Crystal	Space group	System	Theory	Remark	Formation enthalpy [eV]
Ge₃Si₁₃	Pmm2	neutral Si-on-Ge antisite defect (site 3 of 3), 32-atom cell, Ge-rich growth conditions	mBEEF	doubtful: it includes the strain energy of another functional's geometry	0.0
ReW₂NbSe₈	Imm2	neutral W-site vacancy, 24-atom supercell, elemental reference states	r2SCAN+D3(BJ)	-	4.7
Al₇Ga₅	C2/m	neutral Ga-site vacancy (next to 8 Al and 4 Ga), 36-atom cell, Al-rich growth conditions	DFT (PBEsol)	doubtful	0.5
CrLiCs₂I₆	P3̄m1	neutral interstitial I, 30-atom supercell, elemental reference states	hybrid DFT (HSE06)	doubtful: it includes the strain energy of another functional's geometry	1.4
MoNbTaP₃	Cm	neutral Ta-on-Mo antisite defect, 36-atom supercell, elemental reference states	hybrid DFT (HSE06)	doubtful: it includes the strain energy of another functional's geometry	-1.0
Nb₄SiC₂	Cmcm	neutral Nb-site vacancy (16-fold site), 42-atom supercell, elemental reference states	hybrid DFT (HSE06)	doubtful: it includes the strain energy of another functional's geometry	3.4
La3Au8Al3	P-1	neutral Au-on-Al antisite (8-fold site), 28-atom cell, from the pure elements	vdW-DF2	doubtful: it includes the strain energy of another functional's geometry	1.4
Pt₇HfCa₂P₃	I4̄m2	neutral Pt-site vacancy (site 1 of 4), 26-atom supercell, elemental reference states	DFT (PBEsol)	-	2.2